Calculated properties

Ru(0001) with one hcp-bound O atom per four top-layer Ru atoms (2×2 periodicity), surface Ru atom (bonded to 9 Ru, and to C of the adsorbate; 1.2 Å below the adsorbate-free surface's top heavy atom) beside the adsorbed product of the step RuCp2 → Ru(C5H5)* + C5H5*, adsorbed at an areal density of 0.99/nm² by r2SCAN+rVV10 (remark: the product may have lower forms) -> shortest Ru–Ru bond length 2.56 angstrom, max. Ru-Ru bond distance 2.73 angstrom, Ru–C(ads) bond length 2.17 angstrom